Computed values

| Crystal | Case | Theory | Remark | Enthalpy at 298 K relative to the separated reactants [kJ/mol] |
|---|---|---|---|---|
| the reactant complex of the gas-phase ligand exchange Al(CH3CH(CH3)O)(CH3)2 + Zn(C2H5)2 → Al(C2H5)(CH3)2 + Zn(CH3CH(CH3)O)(C2H5) | singlet | r2SCAN-D4//ωB97X-D3(BJ) | not checked against measurements | -53.9 |